Computed values

We ran r²SCAN + spin-orbit coupling on ZnAg2SiTe4 [I-42m] (remark: The undoped crystal's own electrons and holes change the coefficient by 10 μV/K or more up to 10¹⁸ per cm³ at 600 K and up to 10¹⁹ at 900 K, and the second set's often at heavier doping and lower temperature too. Those values, of which some even have their sign reversed, hang on the gap, and on giving electrons and holes the same relaxation time. r2SCAN usually makes a gap too narrow. HSE06 gives these bands a gap of 0.75 eV) and found that its conductivity-to-relaxation-time ratio (undoped, a direction, 300 K) is 0.0012 ×10¹⁸ per Ω m s, its conductivity-to-relaxation-time ratio (undoped, a direction, 600 K) is 0.093 ×10¹⁸ per Ω m s, its conductivity-to-relaxation-time ratio (undoped, a direction, 900 K) is 0.60 ×10¹⁸ per Ω m s, its c-axis electrical conductivity per relaxation time σ/τ of the undoped material at 300 K is 0.00075 ×10¹⁸ per Ω m s, its c-axis electrical conductivity per relaxation time σ/τ of the undoped material at 600 K is 0.065 ×10¹⁸ per Ω m s and its c-axis electrical conductivity per relaxation time σ/τ of the undoped material at 900 K is 0.42 ×10¹⁸ per Ω m s.
When electrons as charge carriers in MgB2C2 [Pnnm] is calculated with r²SCAN + spin-orbit coupling, the maximum power factor divided by relaxation time at 300 K is 18 ×10¹⁰ W/(m K² s), the maximum power factor divided by relaxation time at 600 K is 69 ×10¹⁰ W/(m K² s) and the maximum power factor divided by relaxation time at 900 K is 120 ×10¹⁰ W/(m K² s).